First-principles data

r2SCAN+rVV10 predicts that a film of NiAl(110) on MgO(001) has an interfacial distance of 2.58 Å.